Simulation summary

Q: What does DFT (r2SCAN) give for LaAu2GaSn (space group P4/nmm)?
A: The nearest neighbours (Au–Ga) is 2.58 Å, the nearest neighbours (Au–Sn) is 2.66 Å and the nearest neighbours (La–Ga) is 3.46 Å.

Task: estimate the DFT (r2SCAN) result for BiB2O4(OH) (space group P31).
Answer: nearest neighbours (H–O) 0.97 Å, nearest neighbours (B–O) 1.46 Å and nearest neighbours (Bi–O) 2.20 Å

Q: What does r²SCAN+U give for CdV₂O₁₀P₂ (space group Fdd2, #43)?
A: The nearest neighbours (P–O) is 1.53 Å, the nearest neighbours (V–O) is 1.63 Å and the nearest neighbours (Cd–O) is 2.31 Å.

Q: What does DFT (r2SCAN) give for Sn₄Cu₄La₇SrO₂₄ (space group Pm, #6)?
A: The nearest neighbours (Cu–O) is 1.96 Å, the nearest neighbours (Sn–O) is 2.03 Å, the nearest neighbours (La–O) is 2.38 Å and the nearest neighbours (Sr–O) is 2.46 Å.

Q: What does DFT (r2SCAN) give for CuAm2(SO4)2(TeO3)2 (space group P-1)?
A: The nearest neighbours (S–O) is 1.46 Å, the nearest neighbours (Te–O) is 1.89 Å, the nearest neighbours (Cu–O) is 1.94 Å and the nearest neighbours (Am–O) is 2.37 Å.

Q: What does DFT (r2SCAN) give for InPdBa (space group Pbcm, #57)?
A: The nearest neighbours (Pd–In) is 2.81 Å and the nearest neighbours (Ba–Pd) is 3.22 Å.

Task: estimate the DFT (r2SCAN) result for Mn6NiRh5 (space group Immm).
Answer: nearest neighbours (Mn–Ni) 2.58 Å and nearest neighbours (Mn–Rh) 2.58 Å

Task: estimate the r²SCAN+rVV10 result for C8H10Cl2O4Pb2 (space group P21/c).
Answer: nearest neighbours (H–C) 1.09 Å, nearest neighbours (C–O) 1.26 Å, nearest neighbours (Pb–O) 2.55 Å and nearest neighbours (H–Cl) 2.81 Å

Task: estimate the r²SCAN+rVV10 result for PuLaNa₂Se₄ (space group P2/m, #10).
Answer: nearest neighbours (Pu–Se) 2.93 Å, nearest neighbours (La–Se) 3.00 Å and nearest neighbours (Na–Se) 3.02 Å

Q: What does r²SCAN+U give for Ca2MnTaO6 (space group P21/c)?
A: The nearest neighbours (Mn–O) is 1.90 Å, the nearest neighbours (Ta–O) is 1.97 Å and the nearest neighbours (Ca–O) is 2.34 Å.

Q: What does DFT (r2SCAN) give for Ga₆AuY (space group P4/mmm, #123)?
A: The nearest neighbours (Ga–Ga) is 2.38 Å, the nearest neighbours (Au–Ga) is 2.63 Å and the nearest neighbours (Y–Ga) is 3.32 Å.

Task: estimate the r²SCAN+rVV10 result for La₂RbCl₆ (space group C2/c, #15).
Answer: nearest neighbours (La–Cl) 2.83 Å and nearest neighbours (Rb–Cl) 3.17 Å

Task: estimate the DFT (r2SCAN) result for Pm₃OSF₅ (space group Pm, #6).
Answer: nearest neighbours (Pm–O) 2.31 Å, nearest neighbours (Pm–F) 2.34 Å and nearest neighbours (Pm–S) 2.93 Å

Q: What does DFT (r2SCAN) give for CaLaCuAu (space group F-43m)?
A: The nearest neighbours (Ca–Au) is 3.16 Å, the nearest neighbours (Ca–Cu) is 3.16 Å and the nearest neighbours (La–Cu) is 3.16 Å.

Task: estimate the r²SCAN+rVV10 result for C₂H₂CdClN₃ (space group C2/c, #15).
Answer: nearest neighbours (C–H) 1.07 Å, nearest neighbours (N–N) 1.32 Å, nearest neighbours (Cd–N) 2.28 Å and nearest neighbours (Cd–Cl) 2.65 Å

Task: estimate the DFT (r2SCAN) result for MgMo3S4 (space group P-1).
Answer: nearest neighbours (Mo–S) 2.40 Å and nearest neighbours (Mg–S) 2.44 Å